Simulation summary

Task: estimate the a calculation of effective masses (r²SCAN on HSE06's structure, without spin-orbit coupling) result for GaAlN2 (space group P3m1).
Answer: VB1–VB2 splitting at the VBM 0.00 eV

Q: What does a calculation of effective masses (r²SCAN on HSE06's structure, without spin-orbit coupling) give for Ca2 N3 P1 (space group Cmce)?
A: The VB1–VB2 splitting at the VBM is 0.06 eV.

Task: estimate the a calculation of effective masses (r²SCAN on HSE06's structure, without spin-orbit coupling) result for Ag1 Ga1 Mg2 S4 (space group I-42m).
Answer: VB1–VB2 splitting at the VBM 0.57 eV

Q: What does a calculation of effective masses (r²SCAN on HSE06's structure, without spin-orbit coupling) give for Ge2 N3 Na1 (space group Cmc2₁)?
A: The VB1–VB2 splitting at the VBM is 0.06 eV.

Q: What does a calculation of effective masses (r²SCAN on HSE06's structure, without spin-orbit coupling) give for Al1 La3 S7 Zn1 (space group P6₃)?
A: The VB1–VB2 splitting at the VBM is 0.04 eV.

Task: estimate the r²SCAN+rVV10 result for Ag1 Al3 As2 Te2 (space group P-4m2).
Answer: VB1–VB2 splitting at the VBM 1.43 eV, smallest separation ΔE_min to the next band for near-edge hole states 0.00 eV and splitting between the spin-up and spin-down valence band maxima 0.00 eV

Q: What does a calculation of effective masses (r²SCAN on HSE06's structure, without spin-orbit coupling) give for Ga1 Mg2 N4 Sb1 (space group Pmn2₁)?
A: The VB1–VB2 splitting at the VBM is 0.03 eV.

Task: estimate the r2SCAN result for HgGa2Te2 (space group R-3m).
Answer: VB1–VB2 splitting at the VBM 1.18 eV